Relaxed structures from a DFT study of P on Si's site at the Si core of the Frank partial of vacancy type in SiC (P63mc)

They can include metastable forms and reference structures, such as a clean host or a free molecule. Learned potentials proposed many of the starting structures, and made any amorphous part.

The defect in the perfect supercell (C384PSi383, charge +1), relaxed in r2SCAN:
768
Lattice="15.992 -20.1532 0 15.992 20.1532 0 0 0 12.3107" pbc="T T T"
C 15.992 -18.33 0
Si 17.787 -17.639 0
C 17.762 -15.753 0
Si 15.992 -15.115 0
C 10.662 -13.228 0
C 15.992 -13.231 0
C 21.323 -13.228 0
Si 14.215 -12.596 0
Si 19.547 -12.596 0
C 8.885 -10.702 0
C 14.215 -10.704 0
C 19.546 -10.703 0
Si 10.661 -10.078 0
Si 15.992 -10.078 0
Si 21.323 -10.078 0
C 10.661 -8.19 0
C 15.992 -8.191 0
C 21.323 -8.19 0
Si 7.108 -7.559 0
Si 12.438 -7.558 0
Si 17.769 -7.558 0
Si 23.099 -7.559 0
C 7.107 -5.663 0
C 12.438 -5.664 0
C 17.769 -5.664 0
C 23.1 -5.664 0
Si 5.332 -5.041 0
Si 10.662 -5.04 0
Si 15.992 -5.04 0
Si 21.322 -5.04 0
Si 26.652 -5.042 0
C 10.661 -3.151 0
C 15.992 -3.152 0
C 21.323 -3.151 0
C 26.655 -3.151 0
C 5.329 -3.15 0
Si 3.558 -2.521 0
Si 8.886 -2.52 0
Si 14.215 -2.52 0
Si 19.545 -2.52 0
Si 24.875 -2.521 0
C 3.555 -0.624 0
C 8.883 -0.625 0
C 14.215 -0.626 0
C 19.547 -0.626 0
C 24.881 -0.625 0
C 30.27 -0.604 0
P 0 0.001 0
Si 5.339 0.001 0
Si 10.662 -0.002 0
Si 15.992 -0.002 0
Si 21.322 -0.001 0
Si 26.653 0.001 0
C 5.331 1.888 0
C 10.661 1.887 0
C 15.992 1.887 0
C 21.323 1.887 0
C 26.654 1.888 0
Si 7.112 2.52 0
Si 12.439 2.518 0
Si 17.769 2.518 0
Si 23.098 2.519 0
Si 28.424 2.522 0
C 7.108 4.413 0
C 12.438 4.413 0
C 17.769 4.413 0
C 23.099 4.413 0
C 28.43 4.411 0
Si 5.333 5.039 0
Si 10.662 5.037 0
Si 15.992 5.036 0
Si 21.321 5.037 0
Si 26.65 5.039 0
C 10.662 6.926 0
C 15.992 6.926 0
C 21.323 6.926 0
Si 8.886 7.557 0
Si 14.215 7.556 0
Si 19.545 7.556 0
Si 24.875 7.557 0
C 8.885 9.452 0
C 14.215 9.452 0
C 19.546 9.452 0
Si 10.662 10.075 0
Si 15.992 10.073 0
Si 21.323 10.075 0
C 10.662 11.965 0
C 15.992 11.965 0
C 21.322 11.965 0
Si 12.438 12.593 0
Si 17.77 12.591 0
C 12.439 14.492 0
C 17.769 14.489 0
Si 15.992 15.098 0
C 15.992 16.994 0
Si 14.224 17.617 0
C 15.107 -15.753 1.533
Si 13.325 -15.117 1.538
Si 18.658 -15.117 1.54
C 13.328 -13.231 1.538
C 18.657 -13.231 1.537
Si 11.549 -12.596 1.539
Si 16.881 -12.596 1.539
C 11.55 -10.703 1.539
C 16.88 -10.704 1.539
C 22.211 -10.702 1.539
Si 7.996 -10.078 1.539
Si 13.327 -10.078 1.539
Si 18.658 -10.078 1.539
C 7.996 -8.189 1.539
C 13.327 -8.19 1.539
C 18.657 -8.19 1.539
C 23.988 -8.189 1.539
Si 9.773 -7.559 1.539
Si 15.103 -7.558 1.539
Si 20.434 -7.558 1.539
Si 25.764 -7.559 1.539
C 9.772 -5.664 1.539
C 15.103 -5.664 1.539
C 20.434 -5.664 1.539
C 25.765 -5.663 1.539
Si 7.997 -5.04 1.539
Si 13.327 -5.04 1.539
Si 18.657 -5.04 1.539
Si 23.987 -5.041 1.539
C 7.995 -3.151 1.539
C 13.326 -3.152 1.539
C 18.658 -3.152 1.539
C 23.989 -3.151 1.539
C 2.661 -3.144 1.538
C 29.323 -3.144 1.536
Si 6.221 -2.521 1.539
Si 11.55 -2.52 1.539
Si 16.88 -2.521 1.539
Si 22.21 -2.52 1.539
Si 27.541 -2.522 1.537
C 0.857 -0.604 1.486
C 6.218 -0.625 1.539
C 11.549 -0.625 1.539
C 16.881 -0.626 1.539
C 22.213 -0.626 1.538
C 27.556 -0.626 1.531
Si 2.678 0.009 1.529
Si 7.999 -0.001 1.539
Si 13.327 -0.002 1.539
Si 18.657 -0.002 1.539
Si 23.988 -0.001 1.538
C 2.666 1.888 1.54
C 7.996 1.887 1.539
C 13.326 1.887 1.539
C 18.657 1.887 1.539
C 23.988 1.887 1.538
C 29.318 1.888 1.539
Si 4.45 2.522 1.54
Si 9.775 2.519 1.539
Si 15.104 2.518 1.539
Si 20.433 2.518 1.539
Si 25.762 2.52 1.539
C 4.442 4.413 1.538
C 9.773 4.413 1.539
C 15.104 4.413 1.539
C 20.434 4.413 1.539
C 25.765 4.413 1.539
Si 7.998 5.038 1.539
Si 13.327 5.036 1.539
Si 18.657 5.036 1.539
Si 23.986 5.038 1.539
C 7.996 6.926 1.539
C 13.327 6.926 1.539
C 18.657 6.926 1.539
C 23.988 6.926 1.539
Si 6.221 7.558 1.539
Si 11.55 7.556 1.539
Si 16.88 7.556 1.539
Si 22.21 7.557 1.539
C 11.55 9.452 1.539
C 16.88 9.452 1.539
C 22.211 9.452 1.539
Si 7.997 10.075 1.539
Si 13.327 10.074 1.539
Si 18.657 10.073 1.539
C 13.327 11.964 1.539
C 18.657 11.964 1.539
Si 15.103 12.591 1.54
Si 20.434 12.594 1.539
C 15.104 14.49 1.54
C 20.433 14.492 1.539
Si 13.327 15.111 1.538
Si 18.657 15.111 1.539
Si 16.877 17.617 1.531
Si 15.095 -17.64 1.554
Si 29.32 0.009 1.554
C 15.993 -18.266 3.079
Si 17.773 -17.631 3.082
C 17.77 -15.742 3.078
Si 15.994 -15.117 3.078
C 10.662 -13.228 3.078
C 15.991 -13.231 3.076
C 21.323 -13.228 3.077
Si 14.215 -12.596 3.078
Si 19.547 -12.596 3.077
C 8.884 -10.702 3.078
C 14.215 -10.703 3.077
C 19.546 -10.703 3.077
Si 10.661 -10.078 3.078
Si 15.992 -10.078 3.078
Si 21.323 -10.078 3.078
C 10.661 -8.19 3.078
C 15.992 -8.19 3.078
C 21.323 -8.19 3.078
Si 7.108 -7.559 3.078
Si 12.438 -7.558 3.078
Si 17.769 -7.558 3.078
Si 23.099 -7.559 3.078
C 7.107 -5.663 3.078
C 12.438 -5.664 3.078
C 17.769 -5.664 3.078
C 23.1 -5.664 3.078
Si 5.331 -5.041 3.078
Si 10.662 -5.04 3.078
Si 15.992 -5.04 3.078
Si 21.322 -5.04 3.078
Si 26.652 -5.041 3.077
C 10.661 -3.151 3.078
C 15.992 -3.152 3.078
C 21.323 -3.151 3.078
C 5.328 -3.15 3.077
C 26.656 -3.15 3.076
Si 3.554 -2.522 3.079
Si 8.885 -2.52 3.078
Si 14.215 -2.52 3.078
Si 19.546 -2.52 3.078
Si 24.876 -2.521 3.077
C 3.539 -0.626 3.071
C 8.883 -0.625 3.078
C 14.215 -0.626 3.078
C 19.547 -0.626 3.078
C 24.882 -0.625 3.075
C 30.207 -0.624 3.08
Si 5.33 0 3.075
Si 10.662 -0.002 3.078
Si 15.992 -0.002 3.078
Si 21.323 -0.002 3.077
Si 26.656 0 3.077
Si 31.969 0.009 3.085
C 5.329 1.887 3.078
C 10.661 1.887 3.078
C 15.992 1.887 3.078
C 21.323 1.887 3.078
C 26.654 1.887 3.076
Si 7.11 2.519 3.078
Si 12.439 2.518 3.078
Si 17.769 2.518 3.078
Si 23.098 2.519 3.078
Si 28.425 2.523 3.082
C 7.107 4.413 3.078
C 12.438 4.413 3.078
C 17.769 4.413 3.078
C 23.1 4.413 3.078
C 28.431 4.413 3.077
Si 5.333 5.039 3.078
Si 10.662 5.037 3.078
Si 15.992 5.036 3.078
Si 21.321 5.037 3.078
Si 26.651 5.039 3.078
C 10.662 6.926 3.078
C 15.992 6.926 3.078
C 21.323 6.926 3.078
Si 8.886 7.557 3.078
Si 14.215 7.556 3.078
Si 19.545 7.556 3.078
Si 24.875 7.557 3.078
C 8.885 9.452 3.078
C 14.215 9.452 3.078
C 19.546 9.452 3.078
Si 10.662 10.075 3.078
Si 15.992 10.073 3.078
Si 21.323 10.075 3.078
C 10.662 11.965 3.078
C 15.992 11.964 3.078
C 21.322 11.965 3.078
Si 12.438 12.594 3.078
Si 17.769 12.593 3.078
C 12.44 14.493 3.077
C 17.769 14.491 3.078
Si 15.993 15.11 3.077
C 15.993 17.009 3.074
Si 14.214 17.632 3.08
Si 15.1 -17.63 4.621
C 15.104 -15.74 4.616
Si 13.325 -15.113 4.617
Si 18.66 -15.114 4.618
C 13.327 -13.228 4.616
C 18.657 -13.228 4.616
Si 11.549 -12.595 4.617
Si 16.881 -12.596 4.616
C 11.55 -10.702 4.617
C 16.88 -10.703 4.616
C 22.211 -10.702 4.616
Si 7.996 -10.078 4.616
Si 13.326 -10.077 4.616
Si 18.657 -10.078 4.616
C 7.996 -8.189 4.616
C 13.327 -8.19 4.616
C 18.657 -8.19 4.616
C 23.988 -8.189 4.617
Si 9.773 -7.558 4.616
Si 15.104 -7.558 4.617
Si 20.434 -7.558 4.617
Si 25.765 -7.559 4.617
C 9.772 -5.663 4.616
C 15.103 -5.664 4.617
C 20.434 -5.664 4.617
C 25.766 -5.662 4.616
Si 7.997 -5.04 4.617
Si 13.327 -5.04 4.617
Si 18.657 -5.04 4.617
Si 23.987 -5.04 4.616
C 2.665 -3.151 4.617
C 7.994 -3.151 4.616
C 13.326 -3.152 4.617
C 18.658 -3.152 4.617
C 23.99 -3.151 4.616
C 29.32 -3.15 4.616
Si 6.219 -2.521 4.617
Si 11.55 -2.52 4.617
Si 16.881 -2.521 4.617
Si 22.211 -2.52 4.616
Si 27.54 -2.521 4.617
C 0.889 -0.626 4.606
C 6.213 -0.625 4.615
C 11.549 -0.625 4.617
C 16.881 -0.626 4.617
C 22.214 -0.626 4.616
C 27.543 -0.625 4.616
Si 2.666 0.002 4.617
Si 7.995 -0.001 4.616
Si 13.327 -0.002 4.617
Si 18.658 -0.002 4.617
Si 23.989 -0.001 4.616
Si 29.314 0.001 4.622
C 2.666 1.888 4.617
C 7.995 1.887 4.617
C 13.326 1.887 4.617
C 18.658 1.887 4.617
C 23.989 1.887 4.616
C 29.319 1.888 4.617
Si 4.445 2.521 4.617
Si 9.774 2.519 4.617
Si 15.104 2.518 4.617
Si 20.434 2.518 4.617
Si 25.762 2.52 4.617
C 4.442 4.413 4.617
C 9.773 4.413 4.617
C 15.103 4.413 4.617
C 20.434 4.413 4.617
C 25.765 4.413 4.616
Si 7.997 5.038 4.617
Si 13.327 5.036 4.617
Si 18.657 5.036 4.617
Si 23.986 5.038 4.616
C 7.996 6.926 4.617
C 13.327 6.926 4.617
C 18.657 6.926 4.617
C 23.988 6.926 4.616
Si 6.22 7.558 4.617
Si 11.55 7.557 4.617
Si 16.88 7.556 4.617
Si 22.21 7.557 4.616
C 11.55 9.452 4.617
C 16.881 9.452 4.617
C 22.211 9.452 4.616
Si 7.997 10.076 4.617
Si 13.327 10.075 4.617
Si 18.657 10.074 4.617
C 13.327 11.966 4.616
C 18.657 11.965 4.617
Si 15.104 12.594 4.617
Si 20.435 12.594 4.617
C 15.105 14.493 4.616
C 20.434 14.49 4.617
Si 13.326 15.112 4.617
Si 18.659 15.111 4.617
Si 16.883 17.63 4.617
Si 15.989 -20.153 6.155
C 15.993 -18.266 6.155
Si 17.771 -17.631 6.155
C 17.769 -15.74 6.155
Si 15.993 -15.113 6.155
C 10.661 -13.227 6.155
C 15.992 -13.228 6.155
C 21.323 -13.227 6.155
Si 14.215 -12.595 6.155
Si 19.547 -12.595 6.155
C 8.884 -10.702 6.155
C 14.215 -10.702 6.155
C 19.546 -10.702 6.155
Si 10.661 -10.077 6.155
Si 15.992 -10.078 6.155
Si 21.323 -10.077 6.155
C 10.661 -8.189 6.155
C 15.992 -8.19 6.155
C 21.323 -8.189 6.155
Si 7.108 -7.559 6.155
Si 12.438 -7.558 6.155
Si 17.769 -7.558 6.155
Si 23.099 -7.558 6.155
C 7.107 -5.663 6.155
C 12.438 -5.664 6.155
C 17.769 -5.664 6.155
C 23.1 -5.663 6.155
Si 5.332 -5.041 6.155
Si 10.661 -5.04 6.155
Si 15.992 -5.04 6.155
Si 21.322 -5.04 6.155
Si 26.653 -5.041 6.155
C 5.33 -3.151 6.155
C 10.66 -3.151 6.155
C 15.992 -3.152 6.155
C 21.324 -3.151 6.155
C 26.655 -3.15 6.155
Si 3.556 -2.521 6.155
Si 8.884 -2.52 6.155
Si 14.215 -2.52 6.155
Si 19.546 -2.52 6.155
Si 24.876 -2.52 6.155
C 3.55 -0.625 6.155
C 8.88 -0.625 6.155
C 14.215 -0.626 6.155
C 19.547 -0.626 6.155
C 24.878 -0.625 6.155
C 30.208 -0.625 6.155
Si 5.33 0 6.155
Si 10.661 -0.002 6.155
Si 15.992 -0.002 6.155
Si 21.324 -0.002 6.155
Si 26.65 0 6.155
C 5.33 1.888 6.155
C 10.66 1.887 6.155
C 15.992 1.887 6.155
C 21.323 1.887 6.155
C 26.653 1.887 6.155
Si 7.109 2.519 6.155
Si 12.439 2.518 6.155
Si 17.769 2.518 6.155
Si 23.098 2.519 6.155
Si 28.426 2.522 6.155
C 7.108 4.413 6.155
C 12.438 4.413 6.155
C 17.769 4.413 6.155
C 23.1 4.413 6.155
C 28.43 4.414 6.155
Si 5.333 5.039 6.155
Si 10.662 5.037 6.155
Si 15.992 5.036 6.155
Si 21.322 5.037 6.155
Si 26.651 5.039 6.155
C 10.661 6.926 6.155
C 15.992 6.926 6.155
C 21.323 6.926 6.155
Si 8.885 7.557 6.155
Si 14.215 7.556 6.155
Si 19.545 7.556 6.155
Si 24.875 7.557 6.155
C 8.885 9.452 6.155
C 14.215 9.452 6.155
C 19.546 9.452 6.155
Si 10.662 10.075 6.155
Si 15.992 10.074 6.155
Si 21.323 10.075 6.155
C 10.662 11.965 6.155
C 15.992 11.966 6.155
C 21.323 11.964 6.155
Si 12.438 12.594 6.155
Si 17.769 12.593 6.155
C 12.439 14.491 6.155
C 17.769 14.49 6.155
Si 15.994 15.112 6.155
C 15.993 17.005 6.155
Si 14.215 17.632 6.155
Si 15.1 -17.63 7.689
C 15.104 -15.74 7.694
Si 13.325 -15.113 7.693
Si 18.66 -15.114 7.693
C 13.327 -13.228 7.694
C 18.657 -13.228 7.694
Si 11.549 -12.595 7.694
Si 16.881 -12.596 7.694
C 11.55 -10.702 7.694
C 16.88 -10.703 7.695
C 22.211 -10.702 7.694
Si 7.996 -10.078 7.694
Si 13.326 -10.077 7.694
Si 18.657 -10.078 7.694
C 7.996 -8.189 7.694
C 13.327 -8.19 7.694
C 18.657 -8.19 7.694
C 23.988 -8.189 7.694
Si 9.773 -7.558 7.694
Si 15.103 -7.558 7.694
Si 20.434 -7.558 7.694
Si 25.765 -7.559 7.694
C 9.772 -5.663 7.694
C 15.103 -5.664 7.694
C 20.434 -5.664 7.694
C 25.766 -5.662 7.695
Si 7.997 -5.04 7.694
Si 13.327 -5.04 7.694
Si 18.657 -5.04 7.694
Si 23.987 -5.04 7.694
C 2.665 -3.151 7.694
C 7.994 -3.151 7.695
C 13.326 -3.152 7.694
C 18.658 -3.152 7.694
C 23.99 -3.151 7.695
C 29.32 -3.149 7.695
Si 6.219 -2.521 7.694
Si 11.55 -2.52 7.694
Si 16.881 -2.521 7.694
Si 22.211 -2.52 7.694
Si 27.54 -2.521 7.694
C 0.889 -0.625 7.704
C 6.213 -0.625 7.696
C 11.549 -0.625 7.694
C 16.881 -0.626 7.694
C 22.214 -0.626 7.695
C 27.543 -0.625 7.694
Si 2.666 0.002 7.694
Si 7.995 -0.001 7.695
Si 13.327 -0.002 7.694
Si 18.658 -0.002 7.694
Si 23.989 -0.001 7.695
Si 29.314 0.001 7.689
C 2.665 1.888 7.694
C 7.995 1.887 7.694
C 13.326 1.887 7.694
C 18.658 1.887 7.694
C 23.989 1.887 7.695
C 29.319 1.888 7.693
Si 4.445 2.521 7.693
Si 9.774 2.519 7.694
Si 15.104 2.518 7.694
Si 20.434 2.518 7.694
Si 25.762 2.52 7.694
C 4.442 4.413 7.694
C 9.773 4.413 7.694
C 15.103 4.413 7.694
C 20.434 4.413 7.694
C 25.765 4.413 7.694
Si 7.997 5.038 7.694
Si 13.327 5.037 7.694
Si 18.657 5.036 7.694
Si 23.986 5.038 7.694
C 7.996 6.926 7.694
C 13.327 6.926 7.694
C 18.657 6.926 7.694
C 23.988 6.926 7.694
Si 6.22 7.558 7.694
Si 11.55 7.557 7.694
Si 16.88 7.556 7.694
Si 22.21 7.557 7.694
C 11.55 9.452 7.694
C 16.881 9.452 7.694
C 22.211 9.452 7.694
Si 7.997 10.076 7.694
Si 13.327 10.075 7.694
Si 18.657 10.074 7.694
C 13.327 11.966 7.695
C 18.657 11.965 7.694
Si 15.104 12.594 7.694
Si 20.435 12.594 7.694
C 15.105 14.493 7.695
C 20.434 14.49 7.694
Si 13.326 15.112 7.694
Si 18.659 15.111 7.694
Si 16.883 17.631 7.694
C 15.993 -18.266 9.231
Si 17.772 -17.631 9.229
C 17.769 -15.742 9.232
Si 15.994 -15.117 9.232
C 10.662 -13.228 9.233
C 15.991 -13.231 9.234
C 21.323 -13.228 9.233
Si 14.215 -12.596 9.233
Si 19.547 -12.596 9.233
C 8.884 -10.702 9.233
C 14.215 -10.703 9.233
C 19.546 -10.703 9.233
Si 10.661 -10.078 9.233
Si 15.992 -10.078 9.233
Si 21.323 -10.078 9.233
C 10.661 -8.19 9.233
C 15.992 -8.19 9.233
C 21.323 -8.19 9.233
Si 7.108 -7.559 9.233
Si 12.438 -7.558 9.233
Si 17.769 -7.558 9.233
Si 23.099 -7.559 9.233
C 7.107 -5.663 9.233
C 12.438 -5.664 9.233
C 17.769 -5.664 9.233
C 23.1 -5.664 9.233
Si 5.331 -5.041 9.233
Si 10.662 -5.04 9.233
Si 15.992 -5.04 9.233
Si 21.322 -5.04 9.233
Si 26.652 -5.041 9.233
C 10.661 -3.151 9.233
C 15.992 -3.152 9.233
C 21.323 -3.151 9.233
C 5.328 -3.15 9.234
C 26.656 -3.15 9.234
Si 3.554 -2.522 9.232
Si 8.885 -2.52 9.233
Si 14.215 -2.52 9.233
Si 19.545 -2.52 9.233
Si 24.876 -2.521 9.234
C 3.539 -0.626 9.239
C 8.883 -0.625 9.233
C 14.215 -0.626 9.233
C 19.547 -0.626 9.233
C 24.882 -0.625 9.236
C 30.207 -0.624 9.231
Si 5.33 0 9.236
Si 10.662 -0.002 9.233
Si 15.992 -0.002 9.233
Si 21.323 -0.001 9.233
Si 26.656 0 9.233
Si 31.969 0.009 9.226
C 5.329 1.887 9.233
C 10.661 1.887 9.233
C 15.992 1.887 9.233
C 21.323 1.887 9.233
C 26.654 1.887 9.234
Si 7.11 2.519 9.233
Si 12.439 2.518 9.233
Si 17.769 2.518 9.233
Si 23.098 2.519 9.233
Si 28.425 2.523 9.228
C 7.107 4.413 9.233
C 12.438 4.413 9.233
C 17.769 4.413 9.233
C 23.099 4.413 9.233
C 28.431 4.413 9.233
Si 5.333 5.039 9.232
Si 10.662 5.037 9.233
Si 15.992 5.036 9.233
Si 21.321 5.037 9.233
Si 26.651 5.039 9.233
C 10.662 6.926 9.233
C 15.992 6.926 9.233
C 21.323 6.926 9.233
Si 8.886 7.557 9.233
Si 14.215 7.556 9.233
Si 19.545 7.556 9.233
Si 24.875 7.557 9.233
C 8.885 9.452 9.233
C 14.215 9.452 9.233
C 19.546 9.452 9.233
Si 10.662 10.075 9.233
Si 15.992 10.073 9.233
Si 21.323 10.075 9.233
C 10.662 11.965 9.233
C 15.992 11.965 9.233
C 21.322 11.965 9.233
Si 12.438 12.594 9.233
Si 17.769 12.593 9.233
C 12.44 14.493 9.234
C 17.769 14.491 9.233
Si 15.993 15.111 9.233
C 15.993 17.01 9.237
Si 14.213 17.632 9.23
Si 15.094 -17.639 10.757
C 15.107 -15.753 10.777
Si 13.325 -15.117 10.773
Si 18.658 -15.117 10.77
C 13.328 -13.231 10.772
C 18.657 -13.231 10.773
Si 11.549 -12.596 10.772
Si 16.881 -12.596 10.772
C 11.55 -10.703 10.772
C 16.88 -10.704 10.772
C 22.211 -10.702 10.772
Si 7.996 -10.078 10.772
Si 13.327 -10.078 10.772
Si 18.658 -10.078 10.772
C 7.996 -8.189 10.772
C 13.327 -8.19 10.772
C 18.657 -8.19 10.772
C 23.988 -8.189 10.772
Si 9.773 -7.558 10.772
Si 15.103 -7.558 10.772
Si 20.434 -7.558 10.772
Si 25.764 -7.559 10.772
C 9.772 -5.664 10.772
C 15.103 -5.664 10.772
C 20.434 -5.664 10.772
C 25.765 -5.663 10.772
Si 7.997 -5.04 10.772
Si 13.327 -5.04 10.772
Si 18.657 -5.04 10.772
Si 23.987 -5.041 10.772
C 7.995 -3.151 10.772
C 13.326 -3.152 10.772
C 18.658 -3.152 10.772
C 23.989 -3.151 10.772
C 2.661 -3.144 10.773
C 29.323 -3.144 10.774
Si 6.221 -2.521 10.771
Si 11.55 -2.52 10.772
Si 16.88 -2.521 10.772
Si 22.21 -2.52 10.772
Si 27.541 -2.522 10.773
C 0.857 -0.604 10.825
C 6.217 -0.625 10.772
C 11.549 -0.625 10.772
C 16.881 -0.626 10.772
C 22.213 -0.626 10.772
C 27.556 -0.626 10.78
Si 2.678 0.009 10.781
Si 7.998 -0.001 10.771
Si 13.327 -0.002 10.772
Si 18.657 -0.002 10.772
Si 23.988 -0.001 10.772
Si 29.32 0.009 10.756
C 2.666 1.888 10.771
C 7.996 1.887 10.772
C 13.326 1.887 10.772
C 18.657 1.887 10.772
C 23.988 1.887 10.772
C 29.318 1.888 10.771
Si 4.45 2.522 10.771
Si 9.775 2.519 10.772
Si 15.104 2.518 10.772
Si 20.433 2.518 10.772
Si 25.762 2.52 10.771
C 4.442 4.413 10.772
C 9.773 4.413 10.772
C 15.103 4.413 10.772
C 20.434 4.413 10.772
C 25.765 4.413 10.772
Si 7.998 5.038 10.772
Si 13.327 5.036 10.772
Si 18.657 5.036 10.772
Si 23.986 5.038 10.772
C 7.996 6.926 10.772
C 13.327 6.926 10.772
C 18.657 6.926 10.772
C 23.988 6.926 10.772
Si 6.221 7.558 10.772
Si 11.55 7.556 10.772
Si 16.88 7.556 10.772
Si 22.21 7.557 10.772
C 11.55 9.452 10.772
C 16.881 9.452 10.772
C 22.211 9.452 10.772
Si 7.997 10.075 10.772
Si 13.327 10.074 10.772
Si 18.657 10.073 10.772
C 13.327 11.964 10.772
C 18.657 11.964 10.772
Si 15.103 12.591 10.771
Si 20.434 12.594 10.772
C 15.104 14.49 10.771
C 20.433 14.492 10.772
Si 13.327 15.111 10.773
Si 18.657 15.11 10.772
Si 16.877 17.617 10.78
